Computed values

Co₃FeN₄ (P4̄3m)
functional: PBEsol
remark: doubtful: the cell and its end members may not have kept one structure
mixing energy relative to CoN and FeN in the F4̄3m structure: -16.44 meV atom⁻¹